First-principles data

NaLaHf2O6 (P4/mmm, #123) by MACE-MPA-0 (machine-learned potential) => elastic stiffness constant C44 61.04 GPa, νH 0.301, longitudinal wave velocity of the polycrystalline aggregate 6.153 km s⁻¹, aggregate shear-wave velocity VS 3.282 km s⁻¹, Debye temperature ΘD from the average sound velocity 454.6 K